DFT results

Within r²SCAN, titanium cobalt sulfide (Ti$_{6}$CoS$_{2}$) in P31m, no. 157 is found to have a lattice constant a of 6.723 Å and a lattice constant c of 3.303 Å.

Within r²SCAN+D3(BJ), iridium nickel selenide (IrNiSe$_{4}$) in C2/m, no. 12 is found to have a lattice constant a of 11.79 Å, a lattice constant b of 3.628 Å, a lattice constant c of 6.264 Å, a density of 8.262 g/cm³, a mean distance to the nearest neighbour of 2.414 Å and a β of the conventional cell of 121.8 °.